{"compound": "a-SiO2 surface at a coverage of 4.1 OH/nm²", "system": "band of the bend of CH bonded to two C and Ru (mixed with the C-C stretch of CH bonded to two C and Ru; the 3rd highest in wavenumber of 4 such; 2 modes per cell) at the reacting site before the step O-H* + O-Ru(C5H5)* → (O)2Ru* + CpH (earlier: RuCp2 binds at O-H and loses Cp as CpH), 1.5 nm² cell", "method": "GGA-PBEsol", "remark": "such values missed their lab check in r2SCAN+rVV10; one small patch, and a learned potential made the glass", "intensity-weighted harmonic frequency ΣI_iω_i/ΣI_i [cm^-1]": 983}
{"compound": "clean Mo(110) surface", "system": "band of the rock of CH3 bonded to N (the 2nd highest in wavenumber of 4 such; one mode per cell) at the reacting site before the step NMe2* → MeN=CH2* + H* (earlier: NMe2 is adsorbed alone), 1.1 nm² cell", "method": "GGA-PBEsol", "remark": "such values missed their lab check in r2SCAN+rVV10", "ν̃_harm [cm^-1]": 1071}
{"compound": "hexagonal La2O3", "space_group": "P-3m1", "system": "N on O's site next to Si on La's site, charge +2, at a 4-fold site of O, C1 symmetry, local vibrational mode: the 3rd highest of 5", "method": "PBEsol at r2SCAN's lattice", "remark": "its lab check passed, but had no case like this", "ν_harm [cm^-1]": 774}
{"compound": "β-Si3N4(0001) with 6.0 NH2 and 6.0 NH per nm²", "system": "band of the twist of NH2 bonded to Hf and Si (the higher in wavenumber of 2 such; one mode per cell) at the reacting site after the step N-H* + N-HfCl3* → (N)2HfCl2* + HCl (earlier: HfCl4 binds at N-H and loses Cl as HCl), 1.5 nm² cell", "method": "r2SCAN+rVV10", "remark": "such values missed their lab check in r2SCAN+rVV10; the product may have lower forms", "ν̃_harm [cm^-1]": 939, "ω_harm (D in place of H) [cm^-1]": 742}
{"compound": "bare Rh(111)", "system": "band of the bend of CH bonded to two C and Rh (mixed with the in-plane vibration of H bonded to three Rh; the 6th highest in wavenumber of 6 such; 5 modes per cell) at the reacting site before the step C5H5* + H* → CpH (earlier: CpH dissociates at a bond to H), 1.0 nm² cell", "method": "rev-vdW-DF2", "remark": "such values missed their lab check in r2SCAN+rVV10", "intensity-weighted harmonic frequency ΣI_iω_i/ΣI_i [cm^-1]": 769}
{"compound": "4H-SiC", "space_group": "P63mc", "system": "B on Si's site next to a vacancy of C, 4H polytype, charge 0, Cs symmetry, local vibrational mode: the 2nd highest of 2, mostly of atoms other than the defect's B, in a phonon gap", "method": "PBEsol at r2SCAN's lattice", "remark": "its lab check passed, but had no case like this", "ν_harm [cm^-1]": 699}
{"compound": "rhombohedral LAO", "system": "vacancy–Si complex (V_Al–Si_Al), charge -2, C1 symmetry, local vibrational mode: the only one", "method": "RPBE at r2SCAN's lattice", "remark": "its lab check passed, but had no case like this; may lie within the host's longitudinal optical band", "ν_harm [cm^-1]": 781}
{"compound": "wurtzite ZnO", "space_group": "P63mc", "system": "N on O's site next to interstitial Li, charge 0, Cs symmetry, local vibrational mode: the 2nd highest of 6", "method": "r2SCAN meta-GGA", "remark": "its lab check passed, but had no case like this", "ν_harm [cm^-1]": 629, "harmonic frequency ω with nitrogen-15 substituted for the defect's nitrogen-14 atom [cm^-1]": 613, "harmonic mode frequency ω (defect Li as ⁶Li instead of ⁷Li) [cm^-1]": 633}
{"compound": "clean Si0.5Ge0.5(001)-2×1", "system": "band of the umbrella of SiH3 bonded to Si (one mode per cell) at the reacting site after the step Si2H6(g) → Si2H5* + H* (at the two atoms of one dimer (bare Si and bare Si)), 2.5 nm² cell", "method": "GGA-PBEsol", "remark": "the product may have lower forms", "ν̃_harm [cm^-1]": 798}
{"compound": "cubic yttria", "system": "Zr–Si complex (Zr_Y–Si_Y), charge -1, C1 symmetry, local vibrational mode: the 2nd highest of 2 found about its light atoms, mainly a stretch of O-Si", "method": "PBEsol at r2SCAN's lattice", "remark": "its lab check passed, but had no case like this", "ν_harm [cm^-1]": 671}
{"compound": "2H-molybdenum disulphide", "space_group": "P6_3/mmc", "system": "H–Ti complex (H_i–Ti_Mo), 2H polytype, at the measured lattice, charge -1, Cs symmetry, local vibrational mode: the 2nd highest of 3, a bend or wag of H across its bond to S", "method": "GGA-PBEsol", "remark": "the structure may be metastable in r2SCAN", "ν_harm [cm^-1]": 558}
{"compound": "clean Ni(111) surface", "system": "band of the antisymmetric Mo-O stretch of O bonded to Mo and Ni (one mode per cell) at the reacting site after the step MoO2Cl2 → MoO2Cl* + Cl*, 0.8 nm² cell", "method": "r2SCAN+rVV10", "remark": "such values missed their lab check in r2SCAN+rVV10; the product may have lower forms", "ν̃_harm [cm^-1]": 804}
{"compound": "otherwise H-passivated Si(001)-(2×1) surface", "system": "band of the antisymmetric deformation of GeH3 bonded to Sn (mixed with the antisymmetric deformation of GeH3 bonded to Si; 2 modes per cell) at the reacting site after the step Ge2H6(g) → GeH3* + GeH3* (at the two atoms of one dimer (bare Si and bare Sn)), 2.4 nm² cell", "method": "r2SCAN+rVV10", "remark": "the product may have lower forms", "intensity-weighted harmonic frequency ΣI_iω_i/ΣI_i [cm^-1]": 877, "ω_harm (D in place of H) [cm^-1]": 624}
{"compound": "clean Si0.25Ge0.75(001) (2 × 1)", "system": "band of the Si-H stretch of SiH bonded to two Ge and Si (one mode per cell) at the reacting site after the step SiH3CH3(g) → SiH2CH3* + H* (at the two atoms of one dimer (bare Si and bare Si)), 2.5 nm² cell", "method": "GGA-PBEsol", "remark": "the product may have lower forms", "ν̃_harm [cm^-1]": 2082}
{"compound": "InGaZnO4 (IGZO)", "space_group": "P2/m", "system": "vacancy–N complex (V_In–N_O), Ga and Zn ordered in rows, charge +1, C1 symmetry, local vibrational mode: the 3rd highest of 3 found about its light atoms, mostly of atoms other than the defect's N", "method": "r2SCAN meta-GGA", "remark": "its lab check passed, but had no case like this; the defect has a further local mode, which wasn't calculated; may lie within the host's longitudinal optical band", "ν_harm [cm^-1]": 715, "harmonic frequency ω with nitrogen-15 substituted for the defect's nitrogen-14 atom [cm^-1]": 714}
{"compound": "HfO2(-111) (monoclinic, hydroxylated, terminal OH 2.3/nm², bridging OH 2.3/nm²)", "system": "band of the bend of OH bonded to two Hf (the highest in wavenumber of 5 such; one mode per cell) at the reacting site before the step O-H* + RuCp2 → O-Ru(C5H5)* + CpH, 1.3 nm² cell", "method": "r2SCAN+rVV10", "remark": "such values missed their lab check in r2SCAN+rVV10", "ν̃_harm [cm^-1]": 1083, "ω_harm (D in place of H) [cm^-1]": 786}